Within rev-vdW-DF2, the reaction MoO2Br2* + SiCl3* → MoO2Br* + SiBrCl3* on Si-terminated Mo3Si(110) (remark: this method puts whole depositions too far uphill; an adsorbed state has a lower form, perhaps behind a barrier) is found to have a reaction energy E_rxn, non-interacting separate adsorbates of 1.42 eV.
the gas-phase ion-pair formation e⁻ + Hdmae → NMe2⁻ + CH2CH2OH⁺ (rearranged) + e⁻ (parent molecule: 2-dimethylaminoethanol) was studied in CCSD(T)//ωB97X-D3(BJ) (remark: not checked against measurements), where its thermochemical threshold at 0 K equals 9.35 eV.